First-principles data

a film of LaRh (010) on Sr₂Ge (001) was studied in r2SCAN+rVV10, where its minimum distance across the interface d_min equals 2.73 angstrom and its interface dipole equals 0.42 eV.